DFT results

monoclinic MgY₃O (C2/m), B substitutional on O, 1 in 7 | r²SCAN | lattice constant a 6.906 Å | unit cell dimension b 6.907 Å | lattice constant c 4.883 Å | mean dopant–neighbour distance over the 6 closest atoms 2.479 Å | volume change per atom 3.030 %
triclinic SiGe (P1), neutral Ge vacancy (site 3 of 7), 28-atom cell | r²SCAN (remark: doubtful: the moment doesn't fit the electron count, so bands are partly filled on this k-mesh) | total spin moment per cell 0.665 Bohr magnetons | largest local magnetic moment (spin contribution) 0.155 Bohr magnetons
tetragonal Ta₄Ru (I4/m) | HSE06 | mean density of states in a window of roughly ±0.2 eV centred on EF 0.500 states/eV per atom
triclinic Mn₂RhSe₄ (P1), neutral Se vacancy (next to 4 Mn and 1 Rh), 35-atom cell | r²SCAN | average outward relaxation of the first-neighbor shell around the defect 0.202 Å | maximum host-atom displacement 0.245 Å
orthorhombic thallium bromide, sheet, 1 layer | r2SCAN+rVV10 | ΔHf -0.99 eV per atom
orthorhombic Cd₆S₅Se (C222), neutral Se-on-S antisite (site 2 of 3), 24-atom cell, from the pure elements | r2SCAN+D3(BJ)-ATM | defect formation energy 0.24 eV
Sb2Se (P-3m1), Pb substituting for Sb (site 3 of 3), 1 in 24 | r2SCAN+D3(BJ) | energy of substitution 0.32 eV
GdInO3 (Pnma), (100) surface, 8.8 Å film | HSE06 | conduction band minimum below the vacuum level 3.43 eV
austenite (iron), substitutional Au impurity, 1 in 27 | LDA (VWN) | mean density of states in a window of roughly ±0.4 eV centred on EF 1.425 states/eV per atom | spin polarisation of the electronic states near the Fermi level -41.16 % | total spin moment per cell 67.35 Bohr magnetons | largest local magnetic moment (spin contribution) 2.614 Bohr magnetons
cubic RbCaH₃ (rubidium calcium hydride) (Pm3̄m), Ag substitutional on Ca, 1 in 8 | DSH (remark: doubtful: the k-mesh, or the interpolation on it, may be too coarse) | calculated max. energy gap near EF 1.832 eV | calculated energy of the lowest unoccupied state relative to the highest occupied state 1.832 eV | total spin moment per cell 1 Bohr magnetons | largest local magnetic moment (spin contribution) 0.244 Bohr magnetons
(112̄0)-oriented trigonal SrMgAg₂In₂ surface (P3̄m1), 9.4 Å film | N12 (remark: doubtful: it includes the strain energy of another functional's geometry) | specific surface energy 0.74 J m-2
(101̄0)-oriented hexagonal Ta₂Co₃Sn surface (P6₃/mmc), 4.3 Å film | r2SCAN+rVV10 | specific surface energy 3.26 J m-2